Simulation summary

At the RPBE at r2SCAN's lattice level, H in an interstitial position paired with Ag on a lattice site in diamond cubic Si (charge -1, Cs symmetry, local vibrational mode: the highest of 2, mainly a stretch of Si-H) (remark: rough, as the stretch pulls hard on its neighbours) shows a vibrational wavenumber in the harmonic approximation using a cell with 64 sites and a single k point of 1695 cm-1.